Calculated properties

| compound | symmetry | system | method | size of cubic forces relative to harmonic forces in per cent for classical thermal motion | percentage share of four-phonon interactions in the scattering of heat-conducting phonons | off-diagonal contribution to lattice thermal conductivity in percent |
|---|---|---|---|---|---|---|
| double perovskite Ba2NiMoO6 | Fm-3m | at 300 K | r²SCAN+U | 15 | 7 | 5 |
| Sr7Zr(BO3)6 | R-3 | at 300 K | r2SCAN | 14 | 22 | 42 |
| copper diphosphide | P21/c, monoclinic | at T = 600 K | r2SCAN | 25 | 32 | 18 |
| CaRh2O4 | Pnma | at 600 K | r2SCAN | 19 | 25 | 10 |
| AlCa3P3 | Pnma, orthorhombic | at T = 300 K | r2SCAN | 18 | 6 | 9 |
| Sr2AuF6 | Cmce | at 300 K | r2SCAN | 25 | 12 | 11 |
| Dy2O4Sr | Pnma, orthorhombic | at T = 600 K | r2SCAN | 22 | 16 | 24 |
| AGGS | I-4, tetragonal | at T = 600 K | r2SCAN | 26 | 27 | 12 |
| Na2CuP | Cmcm | at 300 K | r2SCAN | 24 | 12 | 7 |
| Mg2NiWO6 | R3 | at 600 K | r²SCAN+U | 23 | 9 | 16 |
| BO3Sb | P21/c, monoclinic | at T = 600 K | r²SCAN+rVV10 | 19 | 30 | 43 |
| BPrS3 | Pna21, orthorhombic | at T = 600 K | r2SCAN | 23 | 15 | 28 |